Computed values

[PBE] Ca3La2Ge3 (P63/mcm): density = 4.25 g/cm³, energy above competing phases = 34 meV/atom, cohesive energy = 3.85 eV/atom, states at Fermi level = 0.18 per eV per atom
[r²SCAN+rVV10] BaAl2Te4 (P4/nbm): hole mass in the heaviest direction = 0.86 mₑ, holes' distance to the next band at their edge = 0.07 eV, electrons' least distance to the next band, among the states near their edge = 1.09 eV, holes' least distance to the next band, among the states near their edge = 0.00 eV
[r²SCAN, static, by perturbation theory] Na2TaVO6 (R3): powder's static d = 21.69 pm/V, static d for like polarisations in the best direction = 28.11 pm/V
[r2SCAN] CaZnIn (P63/mmc): theoretical band gap = 0.00 eV
[r2SCAN] Hg2AuNbF6 (P-31m): least plasma energy over polarisations = 0.07 eV, share of sunlight that a flat surface absorbs = 41 %, plasmonic quality −ε1/ε2 at 633 nm = 6.04, reflectance at 633 nm = 65 %, transmittance of daylight through a film 10 nm thick = 91 %
[r2SCAN] RbCu2Si (P-6m2): theoretical band gap = 0.00 eV
[phonons alone in r²SCAN, at 300 K] ScZnSn (P63/mmc): mean free path of electrons at 300 K in r2SCAN = 18.4 nm
[PBEsol] LaY (P63/mmc): phonon-limited resistivity at 300 K = 68.8 μΩ cm
[r2SCAN] Ca3PbSn2 (P4/mmm): shear modulus = 26 GPa, Young's modulus = 64 GPa
[r²SCAN+rVV10] Sr2Ag2Te (R-3m): volume = 30.7 Å³/atom
[r2SCAN] CoPS (Pmn21): energy above competing phases = -97 meV/atom
[r2SCAN] KAu(IO3)4 (C2): electronic permittivity = 4.01, lowest optical vibration at Γ = 57 cm⁻¹, highest vibration at Γ, with the longitudinal shift = 826 cm⁻¹, mean frequency of the polar vibrations = 112 cm⁻¹
[r²SCANh] trigonal FeGa2S4: band gap by r2SCANh = 1.56 eV, excess of the least direct gap over the band gap by r2SCANh = 0.00 eV
[linear response in PBEsol] B2 PdAl (Pm-3m): electron-phonon coupling λ = 0.44
[Boltzmann equation in r²SCAN] CsDySiS4 (P212121), temperature: 300: mean lattice thermal conductivity at 300 K by the Boltzmann equation in r2SCAN = 0.83 W/(m K), lattice thermal conductivity in its worst direction at 300 K by the Boltzmann equation in r2SCAN = 0.36 W/(m K), ratio of the best direction's lattice thermal conductivity to the worst's at 300 K by the Boltzmann equation in r2SCAN = 3.41, mean width of the phonons, as a share of their frequency, in r2SCAN at 300 K = 2.4 %, share of the lattice thermal conductivity that is tunnelling between modes in r2SCAN at 300 K = 13 %
[a calculation of effective masses (r²SCAN on HSE06's structure, without spin-orbit coupling)] K2LuScS4 (P-3m1) (remark: or more): hole mass in the heaviest direction = 50 mₑ